According to HSEsol, Ba3SiO (P63/m) has an optical dielectric constant of 11.50, a min ω_opt(Γ) of 55 cm^-1, a highest Γ-point phonon frequency including LO–TO splitting of 379 cm^-1 and a mean polar phonon frequency of 122 cm^-1.

According to r2SCAN+U, tetragonal Mg4MnO5 (I4/m) has a density ρ of 3.98 g cm⁻³ and a formation energy ΔEcp relative to the most competing phases of 18 meV per atom.

At the r2SCAN+rVV10 level, the (01-15) surface of rhombohedral KIn2Sb2 (R-3m) shows a surface formation energy of 0.3 J/m^2.

At the r²SCAN level, Sc2SiS (I41/amd) shows a density ρ of 3.25 g cm⁻³, a formation energy ΔEcp relative to the most competing phases of 62 meV per atom, a cohesion energy of 5.36 eV atom⁻¹ and a DOS at EF of 0.18 per eV per atom.

According to r²SCAN, orthorhombic NaIO3 (Pnma) (temperature: 300) has a c-axis lattice thermal conductivity at 300 K from the Boltzmann transport equation with r2SCAN of 1.52 W m-1 K-1.

At the Boltzmann equation in PET-MAD, on a structure that the potential relaxed and DFT didn't level, CaSnO3 (Pnma) (temperature: 300) shows an isotropic average of the lattice thermal conductivity κl at 300 K from MLP-based BTE calculations of 6.90 W m-1 K-1, a BTE-calculated κ_latt in the direction of easiest heat flow at 300 K (ML interatomic potential) of 7.61 W m-1 K-1, a min. principal κL (300 K, BTE, MLIP) of 5.98 W m-1 K-1, a max/min LTC anisotropy at 300 K (MLIP-BTE) of 1.27, an average lattice thermal conductivity without isotope scattering at 300 K from the Boltzmann transport equation with a machine-learned interatomic potential of 6.96 W m-1 K-1 and a mode-averaged relative phonon linewidth ⟨Γ/ω⟩ (MLFF + BTE, 300 K) of 1.77 %. Experimentally, it has a thermal conductivity of 0.0302 W/(cm K) (317.9 K, specimen density 5.08 g/cm3, 0.57% water absorption, second run).

According to r2SCAN+U, orthorhombic WO2 (P212121) has a G of 138 GPa and a Young modulus of 349 GPa.

According to Boltzmann equation in the hybrid HSE06, orthorhombic LiBaN (Pca21) (temperature: 300) has an average κL at 300 K (HSE06, BTE) of 2.75 W m-1 K-1, a LTC in the most thermally resistive direction at 300 K from the phonon Boltzmann equation at the HSE06 level of 1.68 W m-1 K-1, a lattice thermal conductivity anisotropy ratio κ_max/κ_min at 300 K (BTE, HSE06) of 2.85, an average phonon broadening relative to mode frequency at 300 K from the BTE with the HSE06 hybrid functional of 6.10 % and a κC/(κP + κC) at 300 K (phonon BTE, HSE06) of 13.00 %.